Computed values

| crystal | case | functional | remark | mixing enthalpy ΔH_mix with respect to BN and AlN in the same 2D structure [meV per atom] |
|---|---|---|---|---|
| AlB3N4 | freestanding sheet | SevenNet-0 (machine-learned potential) | doubtful: the cell and its end members may not have kept one structure | 248.1 |
| Al3BN4 | freestanding sheet | DFT-PBEsol | doubtful: the cell and its end members may not have kept one structure | 192.8 |
| Al2BN3 | freestanding sheet | DFT-PBE | doubtful: the cell and its end members may not have kept one structure | 105.8 |
| AlBN2 | freestanding sheet | PET-OMat-S (machine-learned potential) | doubtful: the cell and its end members may not have kept one structure | 268.1 |
| AlB2N3 | sheet | PBE+D4 | doubtful: the cell and its end members may not have kept one structure | 123.1 |